Simulation summary

rev-vdW-DF2 predicts that Ta_Si defect 0.5 Å beneath the Si/Ti-terminated (131) surface of C54 TiSi2 (axes chosen so that a < b < c) has a height of the tantalum atom over the uppermost atoms of the pristine surface of -0.47 Å, a distance of Ta from the ideal lattice position of 0.31 Å, a Ta–Si NN distance of 2.54 Å, a Ta–Ti NN distance of 2.66 Å, a Bader charge on Ta of 0.43 e and a largest atomic displacement in the host lattice of 0.29 Å.

rev-vdW-DF2 predicts that the Si-terminated ZrSi2(021) surface with one Si atom at 5.6 Å depth replaced by Ta (axes c < a < b, Ta relaxes off the site) has a height of the tantalum atom over the uppermost atoms of the pristine surface of -5.91 Å, a distance of Ta from the ideal lattice position of 0.86 Å, a Ta–Si NN distance of 2.71 Å, a Ta–Zr NN distance of 2.77 Å, a Bader charge on Ta of 0.31 e and a largest atomic displacement in the host lattice of 0.42 Å.